Calculated properties

| formula | space group | system | functional | remark | result |
|---|---|---|---|---|---|
| pair of neutral Si and Ti atoms in vacuum | - | spin-polarized (unrestricted), lowest state found | scalar-relativistic r²SCAN | - | net number of unpaired spins (0.5 Å apart) 2; net number of unpaired spins (0.6 Å apart) 2; net number of unpaired spins (0.7 Å apart) 2; net number of unpaired spins (0.8 Å apart) 4; net number of unpaired spins (1 Å apart) 2; net number of unpaired spins (1.1 Å apart) 2 |
| amorphous SiOCN with 11% H (modelled as Si40O40N18C10H14) | - | one CO2 molecule, at one cell's bottleneck, in a ring of 8 Si, 2 C, 1 N and 5 O atoms, centred 1.86 Å from the nearest atom of the undisturbed glass, closest contact C to H 2.35 Å, at the transition state | r²SCAN+rVV10 | the glass is a bond-switching model; for the intact gas, which may also react with the glass | harmonic wavenumber of the guest with the glass held still (highest mode) 2390 cm-1; harmonic wavenumber of the guest with the glass held still (2nd highest mode) 1340 cm-1; harmonic wavenumber of the guest with the glass held still (3rd highest mode) 620 cm-1; harmonic wavenumber of the guest with the glass held still (4th highest mode) 560 cm-1; harmonic wavenumber of the guest with the glass held still (5th highest mode) 280 cm-1; harmonic wavenumber of the guest with the glass held still (6th highest mode) 270 cm-1 |
| F-loss channel forming GeI⁻ in DEA to gaseous GeFI | - | - | r²SCAN-D4//ωB97X-D3(BJ) | not checked against measurements | thermochemical threshold energy at 0 K 3.69 eV |
| monoclinic HfO2 | P21/c | Ta on Hf's site, in its lowest form at each charge | DFT-HSE06 | not checked against measurements | relaxation volume (charge +1, Fermi level at the valence band top) -3.7 Å³; relaxation volume (charge +1, Fermi level at the conduction band bottom) -3.7 Å³; slope of the formation energy with tensile biaxial strain in the (001) plane (charge +1, Fermi level at the valence band top) 101 meV/%; slope of the formation energy with tensile strain under uniaxial stress along [100] (charge +1, Fermi level at the valence band top) 59 meV/% |
| clean TiN(100) | - | bis(ethylcyclopentadienyl)ruthenium adsorbed on a full inhibitor layer of methanethiol (bound by MeSH → CH3S* + ½ H2; 6.2 per nm²), less one molecule per cell,, 1.78 nm² periodic slab, gas held at 10 Pa | transition-state theory on optB88-vdW//r²SCAN+rVV10 | not checked against measurements; with estimated vibrations | log10 of the equilibrium fractional coverage by the intact molecule, ignoring reactions (250 °C) -7.1 |
| Ru(0001), with a quarter layer of O in hcp hollows (2×2) | - | C atom (bonded to 3 H and Hf, and to Ru of the surface) of intact adsorbed HfCp2Me2, coverage 0.99 per nm² | RPBE ΔSCF on r²SCAN+rVV10 geometries | not checked against measurements; at best metastable, as a reacted form is lower | core-level C 1s binding-energy shift (relative to C bonded to 3 H and Hf in gaseous HfCp2Me2, after adding the adsorbate-free surface's work function) 0.65 eV |
| gaseous CF3CH2CHF2 | - | name: 1,1,1,3,3-pentafluoropropane | ωB97M-V//ωB97X-D3(BJ) | the ion is at best metastable | C 2p share of the extra electron's orbital in the rearranged anion 73 %; F 2p share of the extra electron's orbital in the rearranged anion 12 %; H 1s share of the extra electron's orbital in the rearranged anion 6 %; C 2s share of the extra electron's orbital in the rearranged anion 5 %; root-mean-square radius of the extra electron's orbital in the rearranged anion 1.7 Å |
| rutile SnO2 | P42/mnm | Er on Sn's site, charge -1, no free-carrier scattering, 1e20 defects/cm³ | r²SCAN + T-matrix and Boltzmann transport | this method missed its lab check on dopants that give free carriers; the defect's scattering is probably a little low | mean phonon-defect scattering rate from the force-constant change alone (1.5 THz) 0.50 ns⁻¹; mean phonon-defect scattering rate from the force-constant change alone (2 THz) 7.3 ns⁻¹; mean phonon-defect scattering rate from the force-constant change alone (3 THz) 37 ns⁻¹; mean phonon-defect scattering rate from the force-constant change alone (4 THz) 33 ns⁻¹; mean phonon-defect scattering rate from the force-constant change alone (6 THz) 45 ns⁻¹; mean phonon-defect scattering rate from the force-constant change alone (8 THz) 53 ns⁻¹ |
| α-quartz SiO2 | P3221 | Ge on Si's site next to Sn on Si's site, charge 0, atom: Sn with 4 O at 1.91 to 1.92 Å, part of the defect | HSE06 ΔSCF on r²SCAN geometries | such values missed their lab check, which had only other elements | core-level Sn 3d binding-energy shift (relative to Sn on Si's site at charge 0) -0.05 eV |
| B-Ta₂O₅ | - | H on the O site, 8f position, CN = 2 (Ta), average neighbour distance 1.92 Å | DD-RSH-CAM | this method missed its lab check on levels | emission width at 300 K (hole capture at charge 0) 0.71 eV |
| amorphous InGaZnO₄ cooled from the melt at 270 K/ps | - | O atom (neighbours Ga at 1.89 Å (which has 4 O), Zn at 1.92 Å (4 O), Zn at 2.12 Å (4 O), In at 2.29 Å (4 O); 3.18 Å from the defect) at an O vacancy (charge +1; the missing O was bonded to 2 In and 1 Zn; nearest metals Zn at 1.9 Å, In at 2.2 Å, In at 2.5 Å, Zn at 2.8 Å and Zn at 3.1 Å) | LAK on r²SCAN geometries | not checked against measurements; a learned potential made the glass; this form is never the stable one in HSE06 | isotropic ¹⁷O hyperfine coupling -85.0 MHz; principal ¹⁷O hyperfine value (smallest in size) -73.0 MHz; principal ¹⁷O hyperfine value (middle in size) -73.0 MHz; principal ¹⁷O hyperfine value (largest in size) -109 MHz |
| aqueous cleavage of the B-N bond of B(OH)2-NHBH2 (a cluster model of boron nitride) by F⁻ | - | associative pathway, 3 additional explicit waters, etchant concentration 1 mol/L | LC-ωPBE-D3(BJ)/SMD//B3LYP-D4 | this method missed its lab check; the change with temperature is unreliable | log10 of the Eyring rate per bond in s⁻¹ (80 °C, 1 mol/L of etchant) -6.5 |
| amorphous In-Ga-Zn oxide (In:Ga:Zn = 4:2:3) | - | Ga atom (neighbours O at 1.82, 1.87 and 1.89 Å; H at 1.58 Å; nearest metal Zn at 3.20 Å; 1.58 Å from the defect) at an O vacancy holding one H (charge -1; as H on metal; the missing O was bonded to 1 In, 1 Ga and 2 Zn; nearest metals In at 1.4 Å, In at 2.1 Å, In at 2.1 Å, Zn at 3.0 Å and Ga at 3.4 Å) | LAK ΔSCF on r²SCAN geometries | not checked against measurements; a learned potential made the glass; metals trap two of the electrons, and in HSE06 such forms are almost never as stable as charge +1; without the cell's charged background, about 0.2 eV higher per unit of positive charge | core-level Ga 2p binding-energy shift (relative to its element's mean in the defect-free film) 0.22 eV |
| breakdown of Al(CH₃)Cl already adsorbed on Al/Rh-terminated RhAl(110) into AlCl* and CH₃* | - | - | optB88-vdW//rev-vdW-DF2 | this method puts whole depositions too far uphill | reaction energy (each species adsorbed separately) 0.15 eV |
| antipolar Pbca phase of ZrO₂ with 12.5% of the cations replaced by Ce, layer by layer, in adjacent cation planes normal to the b axis of the ferroelectric phase | - | variable-cell relaxation to zero stress, Zr₂₈Ce₄O₆₄ supercell | HSE06 on r²SCAN+rVV10 geometries | not checked against measurements | energy relative to the polar Pca21 phase 0.9 meV per formula unit |
| the gas-phase dissociative electron attachment e⁻ + Ge(O)Me → GeO⁻ + CH3 | - | - | PBE0-D3(BJ)//ωB97X-D3(BJ) | not checked against measurements | thermochemical threshold energy at 0 K 0.35 eV |
| gaseous SbCl3(PH3) | - | name: trichloro(phosphine)antimony | PBE0-D3(BJ)//ωB97X-D3(BJ) | not checked against measurements | vertical ionization energy 9.58 eV; vertical electron affinity 0.39 eV; adiabatic electron affinity (the anion is in loosely held pieces) 1.81 eV; anion vertical detachment energy (the anion is in loosely held pieces) 3.64 eV |
| Al(CH3)Cl adsorbed on Rh(111) | - | - | rev-vdW-DF2 | this method missed its lab check; some starts fell apart, so it may be short-lived | formation energy (against Al(s), CH4(g), HCl(g) and H2(g)) -2.47 eV |
| pair of neutral Sb and Te atoms in vacuum | - | lowest electronic state identified | scalar-relativistic r²SCAN | - | highest occupied orbital energy (0.35 Å apart) -1.92 eV; highest occupied orbital energy (0.4 Å apart) -1.27 eV; highest occupied orbital energy (0.45 Å apart) -3.29 eV; highest occupied orbital energy (0.5 Å apart) -4.72 eV; highest occupied orbital energy (0.6 Å apart) -4.89 eV; highest occupied orbital energy (0.7 Å apart) -4.23 eV |
| the gas-phase reaction Si(OiPr)4 → Si(OH)(OiPr)3 + propene | - | - | transition-state theory on ωB97M(2)//PBE0-D3(BJ) | not checked against measurements | log10 of the high-pressure rate constant in s⁻¹ (200 °C) -13.7; log10 of the high-pressure rate constant in s⁻¹ (300 °C) -8.8; log10 of the high-pressure rate constant in s⁻¹ (400 °C) -5.3 |
| electron-impact fragmentation of GeF₃Cl gas into the cation GeF₂Cl⁺ and the atomic anion F⁻ | - | - | ωB97M-V//ωB97X-D3(BJ) | not checked against measurements | thermochemical threshold energy at 0 K 11.25 eV |
| gas-phase reaction Mg(OEt)2 → Mg(OH)(OEt) + C2H4 | - | - | transition-state theory on ωB97M-V//PBE0-D3(BJ) | not checked against measurements | log10 of the high-pressure rate constant in s⁻¹ (200 °C) -15.3; log10 of the high-pressure rate constant in s⁻¹ (300 °C) -10.2; log10 of the high-pressure rate constant in s⁻¹ (400 °C) -6.6 |
| ZnO in the wurtzite structure | - | coherently strained (0001) film, +3% biaxial, one polarization domain | DFT (LDA) | not checked against measurements | piezoelectric constant e33 1.79 C/m²; piezoelectric constant e31 -0.43 C/m²; piezoelectric constant e15 -0.42 C/m²; piezoelectric constant e31,f of a clamped film -1.56 C/m² |
| CH₃N on the Mo/Si-terminated (110) surface of tetragonal MoSi₂ | - | - | RPBE//rev-vdW-DF2 | the same calculation in rev-vdW-DF2 missed its lab check | formation energy (against CH4(g), NH3(g) and H2(g)) 0.69 eV |
| clean TiSi₂(001) with the C54 structure | - | tricarbonyl(trimethylenemethane)ruthenium adsorbed on a full inhibitor layer of pyridine (bound by pyridine → C5H4N* + H*; 3.8 per nm²), less one molecule per cell,, 1.57 nm² periodic slab, gas held at 10 Pa | transition-state theory on r²SCAN+rVV10 | not checked against measurements; the slab has a lower form; with estimated vibrations | log10 of the equilibrium fractional coverage by the intact molecule, ignoring reactions (250 °C) -8.1 |
| gaseous ZrCl3(NEt2) | - | name: trichloro(diethylamido)zirconium | binary-encounter-Bethe (BEB) theory on Hartree-Fock orbitals with an ωB97M-V threshold | not checked against measurements; Hartree-Fock's electronic state may differ from DFT's | electron-impact ionization rate coefficient (Maxwellian electrons, kT = 2 eV) 4e-16 m³/s; electron-impact ionization rate coefficient (Maxwellian electrons, kT = 3 eV) 3.8e-15 m³/s; electron-impact ionization rate coefficient (Maxwellian electrons, kT = 5 eV) 2.8e-14 m³/s; electron-impact ionization rate coefficient (Maxwellian electrons, kT = 10 eV) 1.6e-13 m³/s |
| gaseous SnI⁻ | - | anion of: tin monoiodide | ωB97M-V//ωB97X-D3(BJ) | - | ground-state spin multiplicity 3 |
| γ-InSe | R3m | O interstitial | r²SCAN+rVV10 | - | Bader charge of the O atom (defect charge 0) -1.27 e |
| SiF₄* → SiF₃* + F* on Ni/Si-terminated NiSi(111) | - | - | rev-vdW-DF2 | not checked against measurements | reaction energy (each species adsorbed separately) -1.06 eV |
| Pca2₁ Hf₀.₅Zr₀.₅O₂ with 6.25% Y on cation sites, compensated by vacancies on 1.56% of O sites | - | coherent with the (001) plane of the polar phase at +1% biaxial strain, in its own most stable orientation, one SQS supercell (Hf₁₅Zr₁₅Y₂O₆₃) | r²SCAN+rVV10 | - | effective coordination number of Y 6.3; mean bond length of Y 2.262 Å; effective coordination number of Hf 6.7; mean bond length of Hf 2.134 Å; effective coordination number of Zr 6.6; mean bond length of Zr 2.145 Å |
| W (110), bare | - | reaction HfCp(NMe2)3 → C11H22HfN3* + H* (by C-H scission; HfCp(NMe2)3 = (cyclopentadienyl)tris(dimethylamido)hafnium) at a full inhibitor layer of ethanethiol (bound by EtSH → C2H5S* + ½ H2; 6.1 per nm²), less one molecule per cell,, simulation cell cross-section 1.48 nm² | r²SCAN+rVV10 | not checked against measurements | transition-state energy (relative to the separated reactants) 0.28 eV; activation barrier (from the adsorbed state) 0.89 eV; shift of the transition-state energy by the inhibitor (inhibited less uninhibited surface, each at its best site) 3.49 eV |
| PtF5 | P21/c | - | RPBE//rev-vdW-DF2 | not checked against measurements; open d shells are described poorly without a U | harmonic enthalpy of formation at 298 K (from solid Pt and F2 gas at 1 bar) -1.070 eV/atom |